Simulation summary

Q: What does HSE give for an O vacancy near the interface of amorphous ZrO2 on amorphous SiO2 (0.3 Å into the amorphous SiO2 from interface 2, at a site bonded to 1 Si + 2 Zr) (remark: one site in one model; a metastable level; this method missed its lab check)?
A: The ε(+1/0) − E$_{VBM}$, a-ZrO$_2$ is 3.11 eV, the trap level (+1/0) below E$_C$ of a-ZrO$_2$ is 1.95 eV, the ε(+1/0) − E$_{VBM}$, a-SiO$_2$ is 3.57 eV and the trap level (+1/0) below E$_C$ of a-SiO$_2$ is 3.90 eV.

Task: estimate the HISS result for interstitial hydrogen near the interface between amorphous ZrO$_2$ and the underlying amorphous Al$_2$O$_3$ (distance to interface 2 = 5.8 Å, in a-ZrO$_2$, CN(O) = 1 at q = +1, CN(Zr) = 2 at q = -1) (remark: one site in one model; a metastable level in HSE06; the glass itself may hold the carrier; the H stays a proton, with its electrons on the stack's own atoms; its depth differs with its charge; the same calculation in HSE06 missed its lab check).
Answer: ε(+1/0) − E$_{VBM}$, a-ZrO$_2$ 5.82 eV